r2SCAN gives CsIrF6 [R-3] a formation enthalpy of -2.16 eV atom⁻¹.
r2SCAN gives LiAl4B3 [P-3m1] a formation enthalpy of -0.04 eV atom⁻¹.
r2SCAN gives AgIn [R-3m] a formation enthalpy of 0.01 eV atom⁻¹.
r2SCAN predicts that PdHg2 [Fm-3m] has a formation enthalpy of -0.07 eV atom⁻¹.
r2SCAN predicts that K3VO(CO3)(O2)2 [Cm] has a formation enthalpy of -1.81 eV atom⁻¹.
r2SCAN gives LiPt2Ag2 [R-3m] a formation enthalpy of -0.28 eV atom⁻¹.
HSE06 predicts that MgGa4N4 [R-3m] has a formation enthalpy of -0.50 eV atom⁻¹.
r2SCAN predicts that Cr2(CN2)3 [R-3c] has a formation enthalpy of -0.27 eV atom⁻¹.
r2SCAN gives KZrS2 [P63/mmc] a formation enthalpy of -1.75 eV atom⁻¹.
r2SCAN predicts that SrNiGeH [P4/nmm] has a formation enthalpy of -0.56 eV atom⁻¹.
HSE06 predicts that Ac2SiO4Se [Pbcm] has a formation enthalpy of -3.21 eV atom⁻¹.
r2SCAN gives ThPa3Co4Sn4 [P-43m] a formation enthalpy of -0.39 eV atom⁻¹.
r2SCAN predicts that Mg2Ni2In [P4/mbm] has a formation enthalpy of -0.13 eV atom⁻¹.
r2SCAN predicts that NaCN2H [Pbcm] has a formation enthalpy of -0.35 eV atom⁻¹.
PBEsol predicts that YCr2H6 [Pmma] has a formation enthalpy of -0.28 eV atom⁻¹.
r2SCAN predicts that In3VSe4 [I-43m] has a formation enthalpy of -0.54 eV atom⁻¹.